Simulation summary

| formula | space group | system | functional | remark | ω_max(Γ) [1/cm] |
|---|---|---|---|---|---|
| cubic NaCuS | F-43m, no. 216 | - | DFT-PBEsol | without LO-TO splitting | 298 |
| tetragonal Ag2HgGeTe4 | I-42m, no. 121 | - | DFT-r2SCAN | without LO-TO splitting | 218 |
| Sr2CaAl | P4/mmm | - | MACE-MPA-0 (machine-learned potential) | without LO-TO splitting | 172 |
| tetragonal ordered InP0.75Sb0.25 | I-42m, no. 121 | - | DFT-r2SCAN | without LO-TO splitting | 321 |
| orthorhombic V5Pd | Cmmm, no. 65 | - | DFT-r2SCAN | without LO-TO splitting | 292 |
| orthorhombic PdInSn | Cmmm, no. 65 | - | PET-MAD-S 1.6 (machine-learned potential) | without LO-TO splitting | 184 |
| monoclinic InSbS | P21/m, no. 11 | - | DFT-r2SCAN | without LO-TO splitting | 279 |
| tetragonal Rb2TeCl4I2 | I4/mmm, no. 139 | under an applied pressure of 4.5 GPa | r2SCAN+D3(BJ)-ATM | without LO-TO splitting | 302 |